crystal  space group  theory  enthalpy of formation [eV/atom]
Ga$_{4}$Bi$_{2}$AsSb  P3m1, trigonal  MACE-MPA-0 (machine-learned potential)  -0.09
Be3RuTi4  Im-3m  PET-OMAD-S (machine-learned potential)  -0.25
Mg$_{2}$HgI$_{4}$  R$\bar{3}$m, rhombohedral  rVV10  -1.17
Nb2RuAl3  P63/mmc  DFT (PBEsol)  -0.46